PBE0 gives SrBrF₅ (space group P2₁/m) a static dielectric constant of 5.6.
HSE06 gives LiLa₃Ti₂O₉ (space group P2₁/c) a static dielectric constant of 37.0.
r2SCANh gives Lu₃Ga₂Al₃O₁₂ garnet a static dielectric constant of 12.1.
r2SCAN+rVV10 predicts that CaPb₃Te₄ (space group Pm-3m) has a static dielectric constant of 132.0.